First-principles data

When rhombohedral PbBi2HfO6 in #146 is calculated with r2SCAN, the volume is 15.7 Å³ per atom.
We ran BEEF-vdW on SnSi5 in I-4m2 (at 3 GPa) and found that its calculated lowest direct bandgap is 0.398 eV.
When PtCu in P4/mmm (on the lattice of PtPd) is calculated with PBEsol, the phonon resistivity ρ_ph perpendicular to c at room temperature is 10.82 μΩ·cm, the c-axis electron-phonon resistivity at room temperature is 14.99 μΩ·cm, the e-ph coupling constant is 0.407 and the electron mean free path (EMFP) at room temperature is 7.908 nm.
We ran HSEsol on cubic CrAl in #221 (remark: not the ground state) and found that its magnetic moment per atom is 1.46 μB/atom.